DFT results

An In atom (bonded to 5 O at 2.12 to 2.24 Å) in underdense amorphous InGaZnO4 of density 4.75 g/cm³ (no defects, quench #7) was studied in r2SCAN meta-GGA (remark: such values missed their lab check, which had only other elements; a learned potential made the glass), where its ¹¹⁵In C_Q equals -147 MHz and its EFG asymmetry parameter η equals 0.33.